Calculated properties

## N₂VZr₂ in C2/m, no. 12
r²SCAN results
mean Bader basin volume (Zr): 13.3 Å³
mean Bader basin volume (V): 14.5 Å³
mean Bader basin volume (N): 11.7 Å³

## CaNa₄O₁₈P₆ in C2/c, no. 15
r²SCAN results
mean Bader basin volume (Na): 9.0 Å³
mean Bader basin volume (Ca): 12.1 Å³
mean Bader basin volume (P): 2.9 Å³
mean Bader basin volume (O): 16.8 Å³

## Au₂In₈Rh₃ in Cmmm, no. 65
r²SCAN results
mean Bader basin volume (Rh): 20.0 Å³
mean Bader basin volume (Au): 25.5 Å³
mean Bader basin volume (In): 19.8 Å³

## BaFe₄O₇Y in C2, no. 5
r2SCAN+U results
mean Bader basin volume (Ba): 24.2 Å³
mean Bader basin volume (Y): 12.4 Å³
mean Bader basin volume (Fe): 10.7 Å³
mean Bader basin volume (O): 14.3 Å³

## Ba2SbO2Se2 in I4/mmm
r²SCAN results
mean Bader basin volume (Ba): 24.5 Å³
mean Bader basin volume (Sb): 15.1 Å³
mean Bader basin volume (O): 14.5 Å³
mean Bader basin volume (Se): 34.7 Å³

## Cs2KLuCl6 in Fm-3m
r2SCAN+rVV10 results
mean Bader basin volume (Cs): 41.7 Å³
mean Bader basin volume (K): 18.7 Å³
mean Bader basin volume (Lu): 12.9 Å³
mean Bader basin volume (Cl): 35.5 Å³

## As₅Ca₄Pd₅ in Cmcm, no. 63
r²SCAN results
mean Bader basin volume (Ca): 13.8 Å³
mean Bader basin volume (Pd): 22.2 Å³
mean Bader basin volume (As): 23.8 Å³

## CrO₁₂Ru₂Sr₆ in C2/m, no. 12
r2SCAN+U results
mean Bader basin volume (Sr): 16.3 Å³
mean Bader basin volume (Cr): 7.2 Å³
mean Bader basin volume (Ru): 9.8 Å³
mean Bader basin volume (O): 13.4 Å³